First-principles data

| crystal | case | functional | remark | s-channel spin population in the atom's projector augmented-wave sphere [electrons] | p-orbital spin population in the atom's PAW sphere [electrons] | spin-up minus spin-down d occupation in the atom's PAW sphere [electrons] |
|---|---|---|---|---|---|---|
| a-InGaZnO4 (cooling rate 270 K/ps) | In atom (neighbours O at 2.09, 2.15, 2.18, 2.36, 2.36 and 2.41 Å; nearest metal Zn at 2.93 Å; 5.06 Å from the defect) at an O vacancy holding one H (charge 0; as H on metal; the missing O was bonded to 1 In, 1 Ga and 2 Zn; nearest metals Ga at 1.8 Å, Zn at 2.1 Å, In at 2.4 Å, Zn at 2.6 Å and Ga at 2.6 Å) | HSE06 on r²SCAN geometries | a learned potential made the glass; this form is never the stable one in HSE06 | 0.001 | 0.001 | 0.000 |